According to rev-vdW-DF2, an ordered monolayer of the thiol C11H22S (R-SH → RS* + H*, R = undec-10-enyl, H* on a surface anion) on adsorbate-free wurtzite-structure ZnO(10-10) (molecular coverage 2.98 nm⁻², 1 per periodic cell) has a number of gauche bonds in the tails of 0 per cell, a mean number of bonds to the surface of 2 per molecule and a mean bond length from the molecule's S to the surface's Zn of 2.42 Å.